Compound & Space group & System & Theory & Remark & Result \\
\hline
TaCr3Al2C2 & P3m1 & - & SevenNet-l3i5 (machine-learned potential) & without LO-TO splitting & highest zone-center phonon 633 cm-1 \\
ordered Sn0.2Si0.8 & No. 119 & (001)-plane biaxial strain: -2% & r2SCAN & - & strain normal to the (001) plane 1.515 % \\
CsKNb2O6 & Amm2 & - & LDA & doubtful: it includes the strain energy of another functional's geometry & formation energy -2.8 eV/atom \\
Rh2RuTi3 & No. 123 & - & LDA & - & formation energy -0.7 eV/atom \\
Fr2H4Ni & No. 139 & - & PBEsol & doubtful & mean electronic relative permittivity 3.492; long-wavelength refractive index (mean over directions) 1.869 \\
CuIn2Ni2 & No. 156 & - & PET-OMat-S (machine-learned potential) & - & shear modulus (Hill average) 29.87 GPa; Young's modulus (Hill average) 81.71 GPa; elastic constant C11 144.7 GPa; elastic constant C12 102.2 GPa; elastic constant C13 57.49 GPa; elastic constant C33 202.0 GPa \\
Pd6AuCu2Sn3 & Pmmm & -2.25% biaxial strain in the (010) plane, other dimensions held & r2SCAN+SOC & - & density of states within about 0.4 eV of the Fermi level 0.417 states/eV per atom \\
K2O7Sb2Sr & No. 139 & - & PBEsol & - & elastic Debye temperature 447.9 K \\